DFT results

Within harmonic transition-state theory on RPBE//rev-vdW-DF2, CH3CH2OH* → CH2CH2OH* + H* on Ru(0001) with 3.1 Me-amd per nm² (1.59 nm² cell, Me-amd: N,N'-dimethylacetamidinate) (remark: the reactant is unbound in this method, so this means little) is found to have a log10(k_1/s⁻¹), forward step, T = 200 °C of -6.2, a log10(k_1/s⁻¹), forward step, T = 300 °C of -3.1 and a log10(k_1/s⁻¹), forward step, T = 400 °C of -0.9.
the transfer of one hydrogen atom from SiH2I2* to the surface, leaving SiHI2*, on CoSi(100) (Co/Si-terminated, 3.4 preadsorbed CO/nm²) (1.17 nm² cell) was studied in r²SCAN+rVV10//rev-vdW-DF2 (remark: not checked against measurements; an adsorbed state may be short-lived; the slab's lower magnetic state isn't used), where its reaction energy relative to isolated adsorbed species, without coadsorbate interactions equals -0.02 eV.